We ran ωB97M-V//r²SCAN+rVV10 on SiHCl3 adsorbed on bare Ge(100), with buckled dimers (p(2×2)) (coverage 0.78 per nm², reacted: split into SiHCl2 (on Ge) and Cl (on Ge), 1 Si-Cl bond opened) (remark: the same calculation in r2SCAN+rVV10 missed its lab check; other products may be lower) and found that its reactive adsorption energy from the gas (negative if exothermic) is -1.80 eV.
When HfCl4 adsorbate on a dried a-SiO2 slab with strained, exposed Si and 1.4 free OH groups/nm² (coverage 0.69 per nm², reacted: split into HfCl3 (on O) and Cl (on Si), 1 Hf-Cl bond opened) is calculated with r²SCAN+rVV10 (remark: this method missed its lab check; one small patch, and a learned potential made the glass; the surface is metastable, as it has a lower form; other products may be lower), the reactive adsorption energy from the gas (negative if exothermic) is -2.96 eV.
We ran r²SCAN+rVV10 on CF3COOH adsorbed on bare CoSi2(111), ending in a Si-Co-Si trilayer (coverage 0.91 per nm², reacted: split into OH (on Co and Si) and C2OF3 (on Co and Si), 1 C-O bond opened) (remark: not checked against measurements; other products may be lower) and found that its reactive adsorption energy from the gas (negative if exothermic) is -2.16 eV.
We ran rev-vdW-DF2//r²SCAN+rVV10 on adsorbed NF3 on clean AlN(10-10) (coverage 1.08 per nm², reacted: split into N (on N) and 3 × F (on Al), 3 F-N bonds opened) (remark: not checked against measurements; other products may be lower) and found that its reactive adsorption energy from the gas (negative if exothermic) is -10.17 eV.
We ran rev-vdW-DF2 on H2Se adsorbed on bare Mo(110) (coverage 0.89 per nm², reacted: split into Se (on Mo) and 2 × H (on Mo), 2 Se-H bonds opened) (remark: the same calculation in r2SCAN+rVV10 missed its lab check; other products may be lower) and found that its reactive adsorption energy from the gas (negative if exothermic) is -4.83 eV.
We ran RPBE-D3//r²SCAN+rVV10 on SiHCl3 on a Si(100)-(2×1) slab whose dimer atoms each carry one F (coverage 0.85 per nm², reacted: split into SiHFCl2 (with F from the surface, unbound) and Cl (on Si), 1 Si-Cl bond opened) (remark: not checked against measurements; other products may be lower) and found that its reactive adsorption energy from the gas (negative if exothermic) is -0.55 eV.
We ran rev-vdW-DF2//r²SCAN+rVV10 on CF adsorbed on amorphous HfO2 with 6.7 OH per nm² (coverage 0.84 per nm², reacted: split into CO (with O from the surface, on Hf) and F (on Hf), 1 C-F bond opened) (remark: not checked against measurements; one small patch, and a learned potential made the glass; other products may be lower) and found that its reactive adsorption energy from the gas (negative if exothermic) is -3.16 eV.
When AlEt3 adsorbed on bare TiN(111), ending in Ti (coverage 1.08 per nm², reacted: split into AlC2H5 (on Ti), C2H2 (on Ti), 4 × H (on Ti) and C2H4 (on Ti), 2 Al-C and 4 C-H bonds opened) is calculated with r²SCAN+rVV10 (remark: this method missed its lab check; the slab's magnetism is unchecked; the slab's magnetism is probably much exaggerated; counts from the monomer, though the vapour can be largely dimers; other products may be lower), the reactive adsorption energy from the gas (negative if exothermic) is -9.11 eV.
We ran RPBE-D3//r²SCAN+rVV10 on PF5 on hydroxylated α-Al2O3(0001) with 15.3 bridging OH per nm² (coverage 0.73 per nm², reacted: split into POHF4 (with OH from the surface, unbound) and F (on Al), 1 P-F bond opened) (remark: not checked against measurements; other products may be lower) and found that its reactive adsorption energy from the gas (negative if exothermic) is -1.61 eV.
When HF on hydroxylated SrO-terminated tetragonal SrTiO3(001) with 3.3 μ2-OH (Sr–OH–Sr) and 3.3 lattice OH per nm² (coverage 0.83 per nm², reacted: split into F (on Sr) and H (on O), 1 F-H bond opened) is calculated with ωB97M-V//r²SCAN+rVV10 (remark: not checked against measurements; the real surface's reconstruction is left out; the surface is metastable, as it has a lower form), the reactive adsorption energy from the gas (negative if exothermic) is -1.84 eV.
When Si2Cl6 on clean monoclinic ZrO2(-111) (coverage 0.75 per nm², reacted: split into Si2Cl4 (on O and Zr) and 2 × Cl (on Zr), 2 Si-Cl bonds opened) is calculated with RPBE-D3//r²SCAN+rVV10 (remark: not checked against measurements; other products may be lower), the reactive adsorption energy from the gas (negative if exothermic) is -3.22 eV.
When AlMe3 adsorbed on chlorinated rutile TiO2(110), with 2.6 terminal Cl and 2.6 bridging Cl per nm² (coverage 0.87 per nm², reacted: split into AlCH3 (on Cl and O) and C2H6 (unbound), 2 Al-C bonds opened and 1 C-C bond formed) is calculated with RPBE-D3//r²SCAN+rVV10 (remark: not checked against measurements; electrons probably enter the slab's conduction band, so it's sensitive to the cell and method; depends on the slab's thickness; counts from the monomer, though the vapour can be largely dimers; other products may be lower), the reactive adsorption energy from the gas (negative if exothermic) is -3.13 eV.
We ran r²SCAN+rVV10 on BCl3 adsorbed on hydroxylated wurtzite ZnO(0001), with 5.6 bridging OH per nm² (coverage 0.92 per nm², reacted: split into BCl (on O) and 2 × Cl (on Zn), 2 B-Cl bonds opened) (remark: not checked against measurements; the slab has an unscreened polarization field; other products may be lower) and found that its reactive adsorption energy from the gas (negative if exothermic) is -5.19 eV.
When F2 adsorbed on fluorinated β-Ga2O3(010), with 2.9 terminal F and 8.7 bridging F per nm² (coverage 0.73 per nm², reacted: split into F (on O) and F (on Ga), 1 F-F bond opened) is calculated with HSE06-D3//r²SCAN+rVV10 (remark: not checked against measurements; the surface is metastable, as it has a lower form; other products may be lower), the reactive adsorption energy from the gas (negative if exothermic) is -1.22 eV.
We ran HSE06-D3//r²SCAN+rVV10 on hexafluoroacetylacetone (enol) adsorbed on amorphous Si3N4 with 4.3 NH2 and 4.3 NH per nm² (coverage 0.86 per nm², reacted: split into C5HO2F6 (unbound) and H (on N), 1 O-H bond opened) (remark: not checked against measurements; one small patch, and a learned potential made the glass; the surface is metastable, as it has a lower form; other products may be lower) and found that its reactive adsorption energy from the gas (negative if exothermic) is -1.42 eV.
We ran vdW-DF2 on Br2(ads) on clean Rh(111) (coverage 1.01 per nm², reacted: split into 2 × Br (on Rh), 1 Br-Br bond opened) (remark: the same calculation in r2SCAN+rVV10 missed its lab check) and found that its reactive adsorption energy from the gas (negative if exothermic) is -3.48 eV.
We ran rev-vdW-DF2 on RuCpEt(CO)2 adsorbed on bare Ru(0001) (coverage 0.99 per nm², reacted: split into RuC8H10O (on Ru) and CO (on Ru), 1 Ru-C bond opened) (remark: the same calculation in r2SCAN+rVV10 missed its lab check; other products may be lower) and found that its reactive adsorption energy from the gas (negative if exothermic) is -3.29 eV.
When acetone adsorbed on Co(0001), with a full layer of H in fcc hollows (coverage 1.19 per nm², reacted: C3H7O (with H from the surface, on Co)) is calculated with r²SCAN+rVV10 (remark: not checked against measurements; other products may be lower), the reactive adsorption energy from the gas (negative if exothermic) is -1.03 eV.
We ran ωB97M-V//r²SCAN+rVV10 on acetic acid adsorbed on GaN(0001), with NH2 on three in four of the top Ga atoms and NH3 on the rest (coverage 0.95 per nm², reacted: split into C2H3O2 (unbound) and H (on N), 1 O-H bond opened) (remark: not checked against measurements; the slab has an unscreened polarization field; other products may be lower) and found that its reactive adsorption energy from the gas (negative if exothermic) is -0.71 eV.
When acetylacetone (enol) adsorbed on bare RuO2(110) (coverage 0.85 per nm², reacted: split into C5H7O2 (on Ru) and H (on O), 1 O-H bond opened) is calculated with vdW-DF2 (remark: the same calculation in r2SCAN+rVV10 missed its lab check; other products may be lower), the reactive adsorption energy from the gas (negative if exothermic) is -2.27 eV.
We ran r²SCAN+rVV10 on Ge2H6(ads) on clean Cu(111) (coverage 1.14 per nm², reacted: split into Ge2H5 (on Cu) and H (on Cu), 1 Ge-H bond opened) (remark: this method missed its lab check; other products may be lower) and found that its reactive adsorption energy from the gas (negative if exothermic) is -1.52 eV.
We ran rev-vdW-DF2 on CF2 adsorbed on clean cubic TaN(100) (distorted) (coverage 0.65 per nm², reacted: split into C (on N and Ta) and 2 × F (on Ta), 2 C-F bonds opened) (remark: the same calculation in r2SCAN+rVV10 missed its lab check; the thin slab distorts; the surface is metastable, as it has a lower form; other products may be lower) and found that its reactive adsorption energy from the gas (negative if exothermic) is -7.15 eV.
We ran r²SCAN+rVV10 on trisilylamine adsorbed on bare Cu2O(111) (coverage 0.81 per nm², reacted: split into Si3NH8 (on Cu and O) and H (on Cu), 1 Si-H bond opened) (remark: not checked against measurements; the surface is metastable, as it has a lower form; other products may be lower) and found that its reactive adsorption energy from the gas (negative if exothermic) is -2.83 eV.
We ran r²SCAN+rVV10 on H2S(ads) on clean Nb(110) (coverage 0.81 per nm², reacted: split into S (on Nb) and 2 × H (on Nb), 2 S-H bonds opened) (remark: this method missed its lab check; other products may be lower) and found that its reactive adsorption energy from the gas (negative if exothermic) is -5.78 eV.
When SiH(NMe2)3 adsorbed on bare amorphous InGaZnO4 (coverage 0.86 per nm², reacted: split into SiC6H18N3 (on O and Zn) and H (on Ga), 1 Si-H bond opened) is calculated with RPBE-D3//r²SCAN+rVV10 (remark: not checked against measurements; one small patch, and a learned potential made the glass; other products may be lower), the reactive adsorption energy from the gas (negative if exothermic) is -2.78 eV.